Simulation summary

With DFT-HSE06, we obtain for the hafnium iridium nitride Hf₃IrN (space group Cmcm, #63) a calculated bandgap of 0.0 eV.